Simulation summary

r2SCAN+rVV10 gives NEt3 adsorbed on amorphous SiO2 with 2.1 OSiMe3 and 2.1 OH per nm² (molecular adsorption, coverage 0.69 nm⁻²) (remark: one small patch, and a learned potential made the glass; the surface is metastable, as it has a lower form) a deformation energy of the surface of 0.02 eV, a deformation energy of the adsorbate of 0.00 eV, an interaction energy of the deformed adsorbate and surface of -0.59 eV and a nonlocal dispersion term of the adsorption energy of -0.40 eV. r2SCAN+rVV10 predicts that wurtzite AlN with Y on 25% of the cation sites, with the dopants confined to every second basal plane (stress-free, Al36Y12N48 cell, single domain) (remark: not checked against measurements) has a piezoelectric constant e33 of 1.44 C/m², a piezoelectric constant e31 of -0.52 C/m², a piezoelectric constant e15 of -0.51 C/m² and a piezoelectric constant e31,f of a clamped film of -1.12 C/m². ωB97M-V//ωB97X-D3(BJ) predicts that the gas-phase dissociation Ru(CO)4(CNMe)⁺ → Ru(CO)4⁺ + CNMe (CNMe: methyl isocyanide) (remark: not checked against measurements; far from the other functionals) has a dissociation energy at 0 K of 2.06 eV. DFT-LDA gives La-substituted wurtzite AlN (8.33% cation-site substitution) ((0001) film, ε<sub>xx</sub> = ε<sub>yy</sub> = -1%, single SQS cell (Al<sub>44</sub>La<sub>4</sub>N<sub>48</sub>)) (remark: not checked against measurements) a longitudinal sound speed along c at open circuit of 9.74 km/s.